Simulation summary

formula & symmetry & system & lab value & functional & remark & result \\
\hline
ScMo(BO3)2 & R-3 & - & - & r2SCAN & - & density ρ 4.28 g/cm^3; formation energy with respect to competing phases 40 meV/atom; cohesive energy 6.62 eV/atom \\
Pt2Se3 & R-3m & - & - & r²SCAN+rVV10 & - & modulus of rigidity (G) 34 GPa; Young's modulus E 86 GPa \\
LiHoMgWN4 & I-4 & - & - & HSE06 & 4f levels left out & calculated minimum direct band gap 3.93 eV; calculated band gap with SOC 3.73 eV \\
Fe3Ag2Au3 & P4/mmm & - & - & r2SCAN & the magnetic order is undecided & net spin moment 0.00 μ_B/atom \\
Ta$_{3}$SeS$_{8}$ & No. 11 & (101)-oriented surface & - & r²SCAN+D3 & - & surface energy per unit area 0.33 J m⁻² \\
Pb2FeRuO6 & R3 & (02-21) surface & - & r2SCAN & perhaps lowered by a distortion & surface energy per unit area 0.88 J m⁻² \\
scrutinyite-type tin dioxide & - & - & - & DD-RSH-CAM with spin-orbit coupling & - & calculated lowest direct band-to-band transition energy minus band gap in DD-RSH-CAM 0.00 eV \\
RuAsTe & No. 14 & (001)-oriented surface & - & r2SCAN & - & surface energy per unit area 1.12 J m⁻² \\
In$_{2}$S$_{3}$ (indium sulfide) & No. 8 & - & In2S3 (β, I41/amd): smallest direct gap = 2.03 eV (300 K, optical) & HSE06 & - & calculated minimum direct band gap 2.43 eV \\
K4Mg3ZnAs4 & P-42m & - & - & r2SCAN & - & formation energy -0.79 eV/atom \\
Sn$_{3}$Ca$_{9}$Si$_{4}$O$_{16}$I$_{8}$ & No. 1 & - & - & r²SCAN+rVV10 & - & formation energy -2.59 eV/atom \\
(NO)(PF$_{6}$) (nitrosonium hexafluorophosphate) & No. 146 & - & - & r²SCAN+rVV10 & - & atomic volume 11.6 Å3/atom \\
YBO$_{3}$ (yttrium borate) & No. 167 & (10-14)-oriented surface & - & r2SCAN & - & surface energy per unit area 0.92 J m⁻² \\
RuTi$_{3}$O$_{8}$ & No. 10 & - & - & r²SCAN+U with the gap of HSE06, with independent particles & - & extinction coefficient k of the film at 248 nm 1.07; 248 nm refractive index (RI) of the film 2.87 \\
Os$_{3}$H & No. 167 & - & - & r2SCAN & - & density ρ 21.50 g/cm^3; formation energy with respect to competing phases 252 meV/atom; cohesive energy 6.42 eV/atom; DOS at the Fermi level 0.45 per eV per atom \\
BiTm$_{2}$O$_{2}$ & No. 139 & - & - & r2SCAN & - & density ρ 10.03 g/cm^3; formation energy with respect to competing phases -69 meV/atom; DOS at the Fermi level 0.11 per eV per atom \\